First-principles data

According to r²SCAN+rVV10, the point defect Se_C in HfTi2CN2 (I4/mmm) (1 in 5) has a density of states within about 0.4 eV of the Fermi level of 0.353 states/eV per atom.

At the LDA level, the (100) Zn3SSe2 surface (Cmc21) (17.6 Å film) shows an ionization potential of 5.99 eV.

According to HSE06@PBE, the (11-20) ordered ZnS0.5Se0.5 surface (P3m1) (7.8 Å film) has an ionization potential of 6.71 eV.

According to rev-vdW-DF2, Ge2SSe (Pmn21) has a bulk modulus of 29 GPa.

According to PBE, W2GeSi3 (Amm2) has a lattice constant a of 4.610 Å, a lattice constant b of 4.612 Å, a lattice constant c of 7.976 Å, a density of 10.27 g/cm³, a mean distance to the nearest neighbour of 2.629 Å and a shortest distance between two atoms of 2.607 Å.

At the r²SCAN level, the (110) surface of TiCrN2 (P4/mmm) (6.2 Å film) shows a magnetic moment of 0.75 μB/atom.

At the r²SCAN level, Be substituting for Li in Li2CdMn3O8 (R-3m) (1 in 4) (remark: doubtful: the moment doesn't fit the electron count, so bands are partly filled on this k-mesh) shows a net spin moment of the cell of 18.82 μB and a largest spin moment on one atom of 2.806 μB.

According to MACE-MPA-0+D3(BJ) (machine-learned potential), Mo3S4Te2 (Cm) has a formation energy of -0.71 eV/atom.

At the PBEsol level, the point defect Ni_Cu in Al3CuPt (P3m1) (1 in 6) shows a density of states within about 0.4 eV of the Fermi level of 0.202 states/eV per atom.

At the PBE+D3 level, a 2D slab of beta-gallium selenide (2 layers) shows an ionization potential of 5.48 eV. When GaSe (phase not stated) is measured, the ionisation energy is 5.4 eV.

According to PBE, the (110) W6C5 surface (C2/m) (4.4 Å film) (remark: doubtful: it includes the strain energy of another functional's geometry) has a surface energy of 2.51 J/m2.

At the PBEsol level, ordered Hf0.5Ti0.5Se2 (Pc) shows a shortest distance between two atoms of 2.462 Å.